When rhombohedral TaNb₂C₃ [R32] is calculated with GGA-PBE (remark: doubtful: it includes the strain energy of another functional's geometry), the ΔE_mix vs. P6̄m2 NbC and P6̄m2 TaC is -0.811 meV atom⁻¹.